Calculated properties

*Al(C₂H₅)₃Cl → *Al(C₂H₅)₂Cl + *C₂H₅ on the Al-terminated (100) facet of NiAl
functional: r2SCAN+rVV10//rev-vdW-DF2
remark: the same calculation in rev-vdW-DF2 missed its lab check
activation barrier relative to the adsorbed reactant: 0.43 eV

the reaction Si3H8* → SiH3SiH2* + SiH3* on Si-terminated IrSi(011) (axes b < a < c) precovered with 4.4 PF3 per nm², 1.57 nm² cell
functional: RPBE//rev-vdW-DF2
remark: further bonds break past the saddle; the reactant is unbound in this method, so this means little
activation barrier relative to the adsorbed reactant: 3.09 eV

the reaction MoO2Br2* → MoOBr2* + O* on Mo(321) precovered with 5.4 Al per nm², 1.11 nm² cell
functional: RPBE//rev-vdW-DF2
remark: it may split as it lands
activation barrier relative to the adsorbed reactant: 0.29 eV

CH₂CHCCH* → CHCHCCH* + H* on Rh(100)
functional: r2SCAN+rVV10//rev-vdW-DF2
remark: the same calculation in rev-vdW-DF2 missed its lab check
activation barrier relative to the adsorbed reactant: 0.34 eV
ETS relative to the gas-phase reactant: -4.29 eV

elementary step Si₂Cl₆* → SiCl₂SiCl₃* + Cl* on CoSi(100) (Co/Si termination) precovered with 1.9 ethylcyclopentadienyl (EtCp) per nm², supercell area of 1.56 nm²
functional: RPBE//rev-vdW-DF2
remark: the reactant is unbound in this method, so this means little
activation barrier relative to the adsorbed reactant: 0.06 eV

reaction Al(N(CH3)2)I* → Al(N(CH3)2)* + I* on Al/Cu-terminated θ-CuAl2(101)
functional: r2SCAN+rVV10//rev-vdW-DF2
remark: the same calculation in rev-vdW-DF2 missed its lab check; the surface itself rearranges
activation barrier relative to the adsorbed reactant: 0.41 eV

the reaction H2* → 2 H* on Ru(0001) precovered with 1.9 hfac per nm², 1.59 nm² cell, hfac: hexafluoroacetylacetonate
functional: optB88-vdW//rev-vdW-DF2
remark: the same calculation in rev-vdW-DF2 missed its lab check on clean surfaces' barriers
activation barrier relative to the adsorbed reactant: 0.12 eV
Ea of the reverse step, with the products adsorbed apart as the reference: 0.81 eV
ETS relative to the gas-phase reactant: -0.39 eV

decomposition of adsorbed CH₂C to adsorbed CH₂ and adsorbed atomic carbon on Al-terminated Ni₂Al₃(101̄1)
functional: r2SCAN+rVV10//rev-vdW-DF2
remark: the same calculation in rev-vdW-DF2 missed its lab check
activation barrier relative to the adsorbed reactant: 1.82 eV